First-principles data

* K2MnNb6Cl18 (space group R-3), 300 K: r2SCAN+U single-grain lattice thermal conductivity κl (a axis, 100 nm grain) 0.51 W/m-K, lattice contribution to the thermal conductivity along b within one grain of size 100 nm 0.51 W/m-K, lattice thermal conductivity κL of an individual 100 nm crystallite along the c axis 0.57 W/m-K
* ZnCrRhO4 (space group Imma): r2SCAN+U (remark: without LO-TO splitting) highest Γ-point phonon frequency 651 cm^-1